RPBE//rev-vdW-DF2 predicts that H loss from cyclo[CH(O)CHCHCHCH]* to the surface, giving cyclo[CCHCH(O)CHCH]* + H*, on Ru(101̄1) has a barrier height from the adsorbed reactant to the transition state of 0.62 eV.